Ba2LuBiO6 [C2/m], neutral O vacancy (4-fold site), 30-atom cell, from the pure elements by HSE06 (remark: doubtful: it includes the strain energy of another functional's geometry) => defect formation energy 2.50 eV
Co2Pd2Ni5, (100) film, about 10 Å thick (on the ordered crystal's own axes) by PBEsol => density of states within about 0.2 eV of the Fermi level 1.446 states/eV per atom, spin polarisation near the Fermi level -77.79 %, largest spin moment on one atom 2.092 μB
BeZn$_{4}$S$_{5}$ [R3m, #160], (11$\bar{2}$0) face, slab thickness = 7.4 Å by HISS => electron affinity 2.87 eV
MnIr$_{2}$Co [I$\bar{4}$m2, #119], (100) face, slab thickness = 7.3 Å by PBEsol+DMFT => largest lasting moment of a d shell in the paramagnet 3.727 μB, largest instantaneous moment of a d shell 3.855 μB
K2Ag2GeS4 [Fddd], (001) surface, 5.2 Å film by PBEsol => surface energy 0.22 J/m²
Ba$_{4}$Mg$_{3}$Ag [P4/mmm, #123], Au atom occupying a Mg lattice site (Au$_{\mathrm{Mg}}$) (14-fold site), substituted fraction x = 1/12 by PBEsol => density of states within about 0.4 eV of the Fermi level 0.938 states/eV per atom
Sc$_{2}$Zn$_{2}$O$_{5}$ [P$\bar{3}$m1, #164], (10$\bar{1}$0) face, slab thickness = 5.5 Å by optPBE-vdW (remark: doubtful: it includes the strain energy of another functional's geometry) => surface energy 0.88 J/m²
Co [Fm-3m], Sc substituting for Co, 1 in 27 by LDA => density of states within about 0.4 eV of the Fermi level 1.273 states/eV per atom, spin polarisation near the Fermi level -45.95 %, largest spin moment on one atom 1.564 μB
gamma-Ag2WO4 [Fd-3m] by r2SCAN => energy of formation -1.39 eV per atom [lab value: Ag2WO4 (phase not stated): formation enthalpy = -221.2 kcal/mol (298 K)]
ZnAlGaSiAs4 [I-4] by PBEsol (remark: doubtful: two programs disagree under PBEsol) => mean electron mass 0.07 electron masses
Pd$_{2}$S$_{3}$ [Pmmn, #59] by HISS => calculated band gap 1.65 eV
Zr$_{2}$Pd$_{3}$Te$_{10}$ [P$\bar{1}$, #2], neutral Te vacancy (V$_{\mathrm{Te}}$) (site 5 of 5), 30-atom host supercell, chemical potentials taken from the elemental phases by HSE06+D3(BJ) (remark: doubtful: it includes the strain energy of another functional's geometry) => defect formation energy 1.50 eV
Al$_{5}$B$_{2}$N$_{7}$ [R3m, #160] by r2SCAN => energy of formation -1.27 eV per atom
CaSc2Pt3 [P4/mmm], (110) surface, 9.2 Å film by LDA (remark: doubtful: it includes the strain energy of another functional's geometry) => surface energy 1.39 J/m²
MnK2H6 [Fm-3m, cubic], (110) facet, 11.4 Å thick film by LDA (remark: doubtful: it includes the strain energy of another functional's geometry) => surface energy 0.24 J/m²
In$_{4}$Al$_{4}$As$_{5}$Sb$_{3}$ [Cm, #8], neutral Sb vacancy (V$_{\mathrm{Sb}}$) (next to 1 Al and 3 In), 32-atom host supercell, chemical potentials taken from the elemental phases by AM05 (remark: doubtful: it includes the strain energy of another functional's geometry) => defect formation energy 1.98 eV
Al2Si2P3Br3 [P31m], sheet, 1 layer by PET-OMAD-S+D3(BJ) (machine-learned potential) => energy of formation -0.30 eV per atom
BaW$_{4}$O$_{12}$ [Im$\bar{3}$m, #229], Mo atom occupying a W lattice site (Mo$_{\mathrm{W}}$), substituted fraction x = 1/8 by optB88-vdW => density of states within about 0.4 eV of the Fermi level 0.179 states/eV per atom
post-perovskite MgGeO$_{3}$ [Cmcm, #63], (110) face, slab thickness = 8.1 Å by HISS+SOC => electron affinity 3.12 eV
PtAg$_{3}$ [R$\bar{3}$m, #166], (11$\bar{2}$0) face, slab thickness = 4.2 Å by HSE06 => work function 4.24 eV
MgCoO$_{3}$ [R$\bar{3}$, #148], (0001) face, slab thickness = 4.5 Å by PBEsol => net moment 0.20 μB per atom
RuNi$_{4}$ [I4/m, #87] by PBEsol => density of states within about 0.4 eV of the Fermi level 1.585 states/eV per atom
AlPSiS [P3m1], sheet, 1 layer by r2SCAN+D3(BJ) (remark: doubtful) => ionization potential 6.49 eV
TiRhCu [Cmcm, #63] by r2SCAN => density of states within about 0.4 eV of the Fermi level 0.680 states/eV per atom
Li$_{3}$CeSb$_{2}$ [P$\bar{3}$m1, #164], (10$\bar{1}$0) face, slab thickness = 15.7 Å by HSE06 => net moment 0.17 μB per atom
Na$_{2}$CdSTe [P3m1, #156] by HSE06 => calculated widest gap near the Fermi level 2.193 eV, calculated gap between filled and empty levels 2.193 eV
CaTlBr3 [P21/m] by r2SCAN+rVV10 => mean spacing of the layers 6.579 Å
LiGdO2 [Pnma], (001) surface, 7.9 Å film by r2SCAN => electron affinity 2.13 eV
MgTaNi$_{2}$ [P4/mmm, #123], (110) face, slab thickness = 6.5 Å by r2SCAN => surface energy 1.80 J/m²
Bi3SbS2Se4 [Pm] by r2SCAN+D3(BJ) => density 6.780 g/cm³, mean distance to the nearest neighbour 2.776 Å, lattice constant a 7.070 Å, lattice constant b 4.069 Å, lattice constant c 9.892 Å, β of the conventional cell 103.7 °
MgCd$_{6}$ZnSe$_{8}$ [P$\bar{4}$2m, #111], Sb atom occupying a Se lattice site (Sb$_{\mathrm{Se}}$) (next to 3 Cd and 1 Mg), substituted fraction x = 1/16 by DD-r2SCANH => calculated gap between filled and empty levels 0.000 eV
Sc3Cu2Al7 [C2/m], Sn substituting for Al (6-fold site), 1 in 21 by LDA => density of states within about 0.4 eV of the Fermi level 0.401 states/eV per atom